Simulation summary

## Hf2IrPd, (001) slab, thickness t ≈ 9 Å (ordered-cell indices)
r²SCAN results
DOS near E_F (about ±0.2 eV): 0.633 states/eV per atom

## Ti4CoAg [P4/mmm]
LDA results
DOS near E_F (about ±0.2 eV): 0.783 states/eV per atom
largest atomic spin magnetic moment: 0.003 μB